Calculated properties

hexagonal ordered Ta0.5Nb0.5N (P-6), substitutional P on the N site (P_N) (next to 2 Nb and 3 Ta), 1/18 substitution
functional: PET-OMAD-S (machine-learned potential)
substitution energy: 3.69 eV

Sc5InN6 (P-3m1), neutral Sc vacancy (site 1 of 3), 36-atom cell
functional: DFT-HSE06
calculated widest gap near the Fermi level: 1.618 eV
calculated gap between filled and empty levels: 0.000 eV

WReO6 (P4/mmm)
functional: revPBE
remark: doubtful
density of states within about 0.4 eV of the Fermi level: 0.166 states/eV per atom

rhombohedral MoSTe (R3m)
functional: DFT (LDA)
calculated band gap: 0.24 eV